Computed values

Crystal	Case	Functional	Remark	Transition level above valence band of amorphous ZrO2 (0/-1) [eV]	Transition level below conduction band of amorphous ZrO2 (0/-1) [eV]	Transition level above valence band of amorphous Al2O3 (0/-1) [eV]	Transition level below conduction band of amorphous Al2O3 (0/-1) [eV]
O_i near the a-ZrO2/a-Al2O3 interface	5.5 Å into the amorphous Al2O3 from interface 1, bonded to 2 Al + 1 O at charge 0, bonded to 4 Al at charge -2	hybrid DFT (HSE06)	one site in one model; a metastable level; includes a wider rearrangement of the stack; not converged with the cell's size; this method missed its lab check	1.79	3.28	1.65	3.79